NbAsO4 (space group P-1); r²SCAN+rVV10; elastic constant (C11) 210 GPa; elastic constant (C12) 89.1 GPa; elastic constant (C13) 13.7 GPa; elastic constant (C22) 235 GPa; elastic constant (C23) 12.2 GPa; elastic constant (C33) 25.7 GPa
BaPt$_2$Ga (space group P6$_3$/mmc, hexagonal); r²SCAN; unscreened plasma energy of free electrons 4.63 eV; least unscreened plasma energy over polarisations 1.95 eV; lowest plasmon 10.52 eV; plasmonic quality −ε1/ε2 at 633 nm 0.46; sunlight absorbed by an opaque piece 41 %; daylight through a 10 nm film 45 %
CaMnGe (space group P4/nmm, tetragonal); r²SCAN; distance to the next valence band of its spin 0.00 eV
Rb2BaUSe4 (space group P2/m); r²SCAN+rVV10; hole mass (along b) 0.79 m_e; hole mass (at 8° from the normal to the bc plane) 15 m_e
YFeSn$_3$ (space group Cmmm, orthorhombic); r²SCAN; states at the Fermi level per eV per atom of its element (Y 4d) 0.65; states at the Fermi level per eV per atom of its element (Fe 3d) 0.92; states at the Fermi level per eV per atom of its element (Sn 5s) 0.038; states at the Fermi level per eV per atom of its element (Sn 5p) 0.15
SrMnRuP$_2$ (space group I$\bar{4}$m2, tetragonal); HSE; theoretical band gap 0.00 eV
In3AlF6 (space group Immm); r²SCAN shifted to the HSE06 gap; onset of direct absorption at 1 per μm 3.95 eV; theoretical onset above band gap 0.42 eV; onset of direct absorption at 10 per μm 4.07 eV; direct absorption at 589 nm 0.00 per μm; efficiency of an ideal solar cell 0.5 μm thick by direct absorption 0.0 %
ScAu$_6$Zn$_6$ (space group Immm, orthorhombic); r²SCAN (remark: metallic, and in good metals electrons carry most of the heat); bulk over shear modulus 3.96; longitudinal sound speed 3.43 km/s; transverse sound speed 1.49 km/s; mean sound speed 1.68 km/s; Debye temperature 198 K; minimum lattice thermal conductivity 0.56 W/(m K)
In$_3$Ga$_2$Sn$_3$ (space group Immm, orthorhombic); r²SCAN; plasma frequency 8.51 eV; rms Fermi velocity 12.1 ×10⁵ m/s; resistivity times mean free path 8.90 ×10⁻¹⁶ Ω m²; lowest plasma frequency 8.17 eV; highest plasma frequency 8.89 eV; resistivity times mean free path along best axis 8.13 ×10⁻¹⁶ Ω m²
K2CrU2Se6 (space group C2/m); r²SCAN+rVV10; sizes of spin moments (with spin-orbit coupling, Cr) 3.18 μB; sizes of spin moments (with spin-orbit coupling, U) 2.14 μB; net spin moment (with spin-orbit coupling) 7.77 μB per formula unit
W2Cr3Fe (space group R-3m); r²SCAN; resistivity times mean free path along worst axis 16.2 ×10⁻¹⁶ Ω m²; spin polarisation of current 8 %
Ti$_4$CoCu (space group P4/mmm, tetragonal); r²SCAN; magnetisation 0.084 T; spin polarisation at Fermi level 7 %
BaCu2BSe4 (space group I-42m); r²SCAN; mean interband ε2 from 800 to 2500 nm 7.2
GdAuSe$_2$ (space group P$\bar{4}$2$_1$m, tetragonal); r²SCAN; sizes of spin moments (with spin-orbit coupling, Gd) 6.95 μB
Y2ScZrO (space group P4/mmm); r²SCAN; resistivity times mean free path along worst axis 31.7 ×10⁻¹⁶ Ω m²
Ba$_6$Sb$_3$O$_2$ (space group I4/mmm, tetragonal); r²SCAN+rVV10; colour CIELAB (L*) 56; colour CIELAB (a*) -3; colour CIELAB (b*) -2; colour CIELAB (C*) 4